First-principles data

At the r2SCAN level, BaCuGe (P63/mmc, #194) shows a formation energy of -0.4 eV/atom. At the r²SCAN+rVV10 level, CuZn2GaTe4 (I-42m, #121) shows a formation energy of -0.4 eV/atom. According to r2SCAN, Mn (I-43m) has a formation energy of 0.1 eV/atom. When Mn (β, P4332) is measured, the formation enthalpy is 2 kJ/mol (298 K). According to HSE06, Mg3V2O8 (magnesium orthovanadate) (Cmce, #64) has a formation energy of -2.7 eV/atom. At the HSEsol level, BeB12H12 (C2/c) shows a formation energy of -0.2 eV/atom. At the HSEsol level, Ag3In4O8 (R-3m, #166) shows a formation energy of -1.0 eV/atom. At the r²SCAN+rVV10 level, KSrMg2Sn2 (P4/nmm) shows a formation energy of -0.5 eV/atom. At the r²SCAN+rVV10 level, CuAu-ordered In0.5Ga0.5Sb (P-4m2, #115) shows a formation energy of -0.2 eV/atom. At the r²SCAN+rVV10 level, InAl2As3 (Cc, #9) shows a formation energy of -0.5 eV/atom. At the r2SCAN level, MgB4 (magnesium tetraboride) (Pnma, #62) shows a formation energy of -0.2 eV/atom. As measured, it has a formation enthalpy of -105.02 kJ/mol (powder, 298.15 K, equilibrium pressure). According to r2SCAN, In2Zr7N8 (P-6m2) has a formation energy of -1.6 eV/atom. At the HSE06 level, LiGeSeS (P-1) shows a formation energy of -0.8 eV/atom. According to PBEsol, Lu7ScHf6N14 (R-3, #148) has a formation energy of -2.0 eV/atom. According to r²SCAN+rVV10, ordered Li4Ba1.5Ca1.5Si2N6 (C2/m, #12) has a formation energy of -1.0 eV/atom. According to r2SCAN, Ti16Ru15Te (Fm-3m, #225) has a formation energy of -0.7 eV/atom. According to r2SCAN, MnAl (C2/m) has a formation energy of -0.3 eV/atom. In the lab, MnAl (phase not stated) shows a formation enthalpy of -43.4 kJ/mol. At the r2SCAN level, In2Nb5N6 (P-6m2, #187) shows a formation energy of -0.9 eV/atom. At the r²SCAN+U level, K3MoO5 (P4/nmm, #129) shows a formation energy of -1.9 eV/atom. According to r²SCAN+rVV10, BaTeCl (Cmce) has a formation energy of -2.2 eV/atom. At the r²SCAN+rVV10 level, Na4W5S20 (P1) shows a formation energy of -0.7 eV/atom. At the r2SCAN level, LaNiGe (I41md, #109) shows a formation energy of -0.8 eV/atom. According to r²SCAN+U+rVV10, FeReO5 (C2/c, #15) has a formation energy of -1.6 eV/atom. At the r²SCAN+rVV10 level, CaSnTe2 (R-3m, #166) shows a formation energy of -1.1 eV/atom. According to HSE06+D3, SiAsS (P2/m, #10) has a formation energy of -0.3 eV/atom.